{"compound": "HfSnS2Te2", "space_group": "P-3m1", "system": "+1% biaxial strain in the (0001) plane", "method": "r2SCAN-L", "electronic density of states near the Fermi level (within about 0.2 eV) [states/eV per atom]": 0.167}